crystal, case, functional, Ge charge in Knizia's intrinsic atomic orbital scheme [e], intrinsic atomic orbital charge on the phenolate ligand [e], net charge of the inner-sphere water molecule in the intrinsic atomic orbital basis [e], ⟨q_IAO⟩ of the OH ligands [e], maximum hydrogen IAO charge [e]
aqueous [Ge(C6H5O)(OH)3(H2O)] complex, "trigonal bipyramidal, singlet, ligand bound by 1 phenolic O; ligand, in any protonation state: phenolate", ωB97M-V/SMD//B3LYP-D4 with no outer waters, 1.74, -0.54, 0.17, -0.46, 0.436